AlInO3 (space group P63/mmc) / DFT-r2SCAN / degree of elongation of the equilibrium particle shape: 1.7 / Wulff shape flatness: 1 / surface area fraction of the dominant form on the equilibrium crystal shape: 46 % / weighted surface energy of the Wulff shape: 1.378 J m⁻² / formation energy ΔE_f for a 5 nm crystallite: -2.423 eV per atom / sphericity of the Wulff shape: 0.90
Sn2Zn2As3N (space group C2) / r2SCAN+rVV10 / degree of elongation of the equilibrium particle shape: 1.03 / Wulff shape flatness: 1.092 / surface area fraction of the dominant form on the equilibrium crystal shape: 22 % / weighted surface energy of the Wulff shape: 0.83 J m⁻² / formation energy ΔE_f for a 5 nm crystallite: 0.003 eV per atom / sphericity of the Wulff shape: 0.95
ZrGeSi (space group Cmcm) / DFT-r2SCAN / degree of elongation of the equilibrium particle shape: 1.01 / Wulff shape flatness: 1.22 / surface area fraction of the dominant form on the equilibrium crystal shape: 27 % / weighted surface energy of the Wulff shape: 1.389 J m⁻² / formation energy ΔE_f for a 5 nm crystallite: -0.453 eV per atom / sphericity of the Wulff shape: 0.95
TiLa2O5 (space group Pnma) / DFT-r2SCAN / degree of elongation of the equilibrium particle shape: 1.303 / Wulff shape flatness: 1.25 / surface area fraction of the dominant form on the equilibrium crystal shape: 59 % / weighted surface energy of the Wulff shape: 0.81 J m⁻² / formation energy ΔE_f for a 5 nm crystallite: -3.571 eV per atom / sphericity of the Wulff shape: 0.87
hexagonal La2O3 (space group P-3m1) / DFT-r2SCAN / degree of elongation of the equilibrium particle shape: 1 / Wulff shape flatness: 1.064 / surface area fraction of the dominant form on the equilibrium crystal shape: 69 % / weighted surface energy of the Wulff shape: 0.79 J m⁻² / formation energy ΔE_f for a 5 nm crystallite: -3.571 eV per atom / sphericity of the Wulff shape: 0.87
MoCrBa2O6 (space group Fm-3m) / DFT-r2SCAN / degree of elongation of the equilibrium particle shape: 1 / Wulff shape flatness: 1 / weighted surface energy of the Wulff shape: 1.239 J m⁻² / formation energy ΔE_f for a 5 nm crystallite: -2.615 eV per atom / sphericity of the Wulff shape: 0.98
Mo2As3 (space group C2/m) / DFT-r2SCAN / degree of elongation of the equilibrium particle shape: 1.08 / Wulff shape flatness: 1.476 / surface area fraction of the dominant form on the equilibrium crystal shape: 40 % / weighted surface energy of the Wulff shape: 1.03 J m⁻² / formation energy ΔE_f for a 5 nm crystallite: -0.142 eV per atom / sphericity of the Wulff shape: 0.85
HfNiGa (space group P-62m) / DFT-r2SCAN / degree of elongation of the equilibrium particle shape: 1 / Wulff shape flatness: 1.1 / weighted surface energy of the Wulff shape: 2.08 J m⁻² / formation energy ΔE_f for a 5 nm crystallite: -0.427 eV per atom / sphericity of the Wulff shape: 0.96
Ti2Li2Sb2O (space group I4/mmm) / DFT-r2SCAN / degree of elongation of the equilibrium particle shape: 1 / Wulff shape flatness: 2.77 / surface area fraction of the dominant form on the equilibrium crystal shape: 56 % / weighted surface energy of the Wulff shape: 0.549 J m⁻² / formation energy ΔE_f for a 5 nm crystallite: -1.201 eV per atom / sphericity of the Wulff shape: 0.77
delta1-MoN / DFT-r2SCAN / degree of elongation of the equilibrium particle shape: 1 / Wulff shape flatness: 1.09 / surface area fraction of the dominant form on the equilibrium crystal shape: 37 % / weighted surface energy of the Wulff shape: 1.75 J m⁻² / formation energy ΔE_f for a 5 nm crystallite: -0.267 eV per atom / sphericity of the Wulff shape: 0.96
ZnNi6Mn (space group P4/mmm) / DFT-r2SCAN / degree of elongation of the equilibrium particle shape: 1.01 / Wulff shape flatness: 1 / weighted surface energy of the Wulff shape: 2.14 J m⁻² / formation energy ΔE_f for a 5 nm crystallite: 0.036 eV per atom / sphericity of the Wulff shape: 0.94
Zn3LaGe (space group Cmcm) / r2SCAN+rVV10 / degree of elongation of the equilibrium particle shape: 1.01 / Wulff shape flatness: 1.08 / surface area fraction of the dominant form on the equilibrium crystal shape: 33 % / weighted surface energy of the Wulff shape: 1.295 J m⁻² / formation energy ΔE_f for a 5 nm crystallite: -0.346 eV per atom / sphericity of the Wulff shape: 0.95
AlNb4C3 MAX phase / r2SCAN+rVV10 / degree of elongation of the equilibrium particle shape: 1.11 / Wulff shape flatness: 1 / surface area fraction of the dominant form on the equilibrium crystal shape: 42 % / weighted surface energy of the Wulff shape: 2.62 J m⁻² / formation energy ΔE_f for a 5 nm crystallite: -0.398 eV per atom / sphericity of the Wulff shape: 0.93
Ni15Fe2Y2 (space group R-3m) / DFT-r2SCAN / degree of elongation of the equilibrium particle shape: 1.01 / Wulff shape flatness: 1 / surface area fraction of the dominant form on the equilibrium crystal shape: 24 % / weighted surface energy of the Wulff shape: 2.113 J m⁻² / formation energy ΔE_f for a 5 nm crystallite: 0.010 eV per atom / sphericity of the Wulff shape: 0.97
Nb3K2Se6 (space group Amm2) / r2SCAN+rVV10 (remark: with most of the surface rearranged) / degree of elongation of the equilibrium particle shape: 1.08 / Wulff shape flatness: 1.73 / surface area fraction of the dominant form on the equilibrium crystal shape: 34 % / weighted surface energy of the Wulff shape: 0.69 J m⁻² / formation energy ΔE_f for a 5 nm crystallite: -1.072 eV per atom / sphericity of the Wulff shape: 0.89
Ti2Ta3W (space group P-1) / DFT-r2SCAN / degree of elongation of the equilibrium particle shape: 1.01 / Wulff shape flatness: 1.01 / surface area fraction of the dominant form on the equilibrium crystal shape: 10 % / weighted surface energy of the Wulff shape: 2.55 J m⁻² / formation energy ΔE_f for a 5 nm crystallite: 0.338 eV per atom / sphericity of the Wulff shape: 0.96
GaY3N2 (space group P63/mmc) / DFT-r2SCAN / degree of elongation of the equilibrium particle shape: 1.52 / Wulff shape flatness: 1 / surface area fraction of the dominant form on the equilibrium crystal shape: 54 % / weighted surface energy of the Wulff shape: 1.25 J m⁻² / formation energy ΔE_f for a 5 nm crystallite: -1.260 eV per atom / sphericity of the Wulff shape: 0.92
Eu2PdGe (space group Amm2) / r2SCAN+rVV10 / degree of elongation of the equilibrium particle shape: 1.03 / Wulff shape flatness: 1.22 / surface area fraction of the dominant form on the equilibrium crystal shape: 33 % / weighted surface energy of the Wulff shape: 0.911 J m⁻² / formation energy ΔE_f for a 5 nm crystallite: -0.556 eV per atom / sphericity of the Wulff shape: 0.92
Sn2CoFe (space group P2/m) / DFT-r2SCAN / degree of elongation of the equilibrium particle shape: 1.04 / Wulff shape flatness: 1.041 / surface area fraction of the dominant form on the equilibrium crystal shape: 22 % / weighted surface energy of the Wulff shape: 1.09 J m⁻² / formation energy ΔE_f for a 5 nm crystallite: 0.223 eV per atom / sphericity of the Wulff shape: 0.93
In3Te4 (space group R-3m) / r2SCAN+rVV10 / degree of elongation of the equilibrium particle shape: 1 / Wulff shape flatness: 2.77 / surface area fraction of the dominant form on the equilibrium crystal shape: 55 % / weighted surface energy of the Wulff shape: 0.27 J m⁻² / formation energy ΔE_f for a 5 nm crystallite: -0.321 eV per atom / sphericity of the Wulff shape: 0.76
Pt3Zr5 (space group P63/mcm) / DFT-r2SCAN / degree of elongation of the equilibrium particle shape: 1 / Wulff shape flatness: 1.17 / surface area fraction of the dominant form on the equilibrium crystal shape: 23 % / weighted surface energy of the Wulff shape: 1.80 J m⁻² / formation energy ΔE_f for a 5 nm crystallite: -0.630 eV per atom / sphericity of the Wulff shape: 0.98
YFe4Al8 (space group I4/mmm) / DFT-r2SCAN / degree of elongation of the equilibrium particle shape: 1.04 / Wulff shape flatness: 1 / surface area fraction of the dominant form on the equilibrium crystal shape: 31 % / weighted surface energy of the Wulff shape: 1.81 J m⁻² / formation energy ΔE_f for a 5 nm crystallite: -0.173 eV per atom / sphericity of the Wulff shape: 0.96
Ba3Co8Rh2O17 (space group R-3m) / DFT-r2SCAN / degree of elongation of the equilibrium particle shape: 1 / Wulff shape flatness: 1.05 / weighted surface energy of the Wulff shape: 1.25 J m⁻² / formation energy ΔE_f for a 5 nm crystallite: -1.476 eV per atom / sphericity of the Wulff shape: 0.96
ordered Hg0.25Cd0.75S (space group P-43m) / r2SCAN+rVV10 / degree of elongation of the equilibrium particle shape: 1 / Wulff shape flatness: 1 / surface area fraction of the dominant form on the equilibrium crystal shape: 71 % / weighted surface energy of the Wulff shape: 0.531 J m⁻² / formation energy ΔE_f for a 5 nm crystallite: -0.534 eV per atom / sphericity of the Wulff shape: 0.94